Simulation summary

Within r²SCAN, Nb2Cr3Ru in P6_3/mmc is found to have a total magnetic moment per atom of 0.0 Bohr magnetons per atom.
Within r²SCAN, MnNi4Zn in C2/m is found to have a total magnetic moment per atom of 0.9 Bohr magnetons per atom.
Ca2Pd7 in R-3m was studied in r²SCAN, where its total magnetic moment per atom equals 0.0 Bohr magnetons per atom.
Within r2SCAN+U, Y2CuPdO6 in P21/c is found to have a total magnetic moment per atom of 0.1 Bohr magnetons per atom.
Within r2SCAN+U+rVV10, Cs3RbV2Br9 in C2/m is found to have a total magnetic moment per atom of 0.0 Bohr magnetons per atom.
Within r²SCAN, C36 Laves phase ScFe2 is found to have a total magnetic moment per atom of 1.1 Bohr magnetons per atom.
TiFe5 in Cmmm was studied in r²SCAN, where its total magnetic moment per atom equals 1.7 Bohr magnetons per atom.
La7Ru2Sn2 in Imm2 was studied in r²SCAN, where its total magnetic moment per atom equals 0.1 Bohr magnetons per atom.
Ba2PuO5(OH) in P1 was studied in r²SCAN, where its total magnetic moment per atom equals 0.1 Bohr magnetons per atom.
Within r2SCAN+U, Bi2NiGeO6 in R3 is found to have a total magnetic moment per atom of 0.0 Bohr magnetons per atom.
Within r2SCAN+rVV10, Gd2H2Br3Cl in P3m1 is found to have a total magnetic moment per atom of 0.0 Bohr magnetons per atom.
ScCrRh6 in P4/mmm was studied in r²SCAN, where its total magnetic moment per atom equals 0.0 Bohr magnetons per atom.